Simulation summary

At the r2SCAN+rVV10 level, Fm-3m TiN(100) on Pbam Ti9Se2(010) shows a work of separation of 2.04 J/m², a shortest distance across of 2.04 Å and a contact potential of -1.13 eV.